r2SCAN gives the (111) face of Hf₃Zn₃N (Fd3̄m, no. 227) a surface formation energy of 1.91 J m-2.
r2SCAN+rVV10 gives CsAs3O8 (C2/c) a modulus of rigidity of 29 GPa and an E of 77 GPa.
LDA gives the (211) surface of Mo5Cr4 (I4/mmm) (no spin) a surface formation energy of 3.37 J m-2.
r2SCAN+rVV10 gives BaTe₂F₁₀ (C2/c, no. 15) an enthalpy of formation of -2.82 eV/atom.
r2SCAN+U+rVV10 predicts that the (112̄0) face of Mn₃WO₆ (R3̄, no. 148) has a surface formation energy of 1.06 J m-2.
r2SCAN gives manganese dissolved at low concentration in ordered Zr₀.₅Ti₀.₅N (R3̄m, no. 166) a Mn solution enthalpy of -0.52 eV, a Mn dissolution enthalpy under solute-saturated conditions of -0.21 eV and a ΔV per Mn atom of -2.8 Å3.
r2SCAN+U ΔSCF, scaled to measurement predicts that GdF₃ (Fm3̄m, no. 225) (remark: in a strongly distorted host) has a predicted lowest Ce³⁺ 4f → 5d excitation energy of 5.23 eV.
r2SCAN predicts that the (100) surface of beta-Ca2SiO4 (P21/c) has a surface formation energy of 1.02 J m-2.
r2SCAN+rVV10 predicts that the (001) face of LaSnBi (P4/nmm, no. 129) has a surface formation energy of 0.58 J m-2.
r2SCAN+rVV10 predicts that Ca₃SnSe₄ (P4/mmm, no. 123) has an enthalpy of formation of -1.85 eV/atom.
r2SCAN predicts that the (001) face of W₃MnB₄ (Pmm2, no. 25) has a surface formation energy of 2.59 J m-2.
the study of doping limits (r2SCAN+rVV10, against HSE06's band edges) gives ordered Mg₀.₂₅Hg₀.₇₅Te (P4̄3m, no. 215) an n-type Fermi-level limit below EC of -0.28 eV, a p-type pinning level E_pin − E_VBM of -0.04 eV and a max(n-type doping limit below CBM, p-type doping limit above VBM) of -0.04 eV.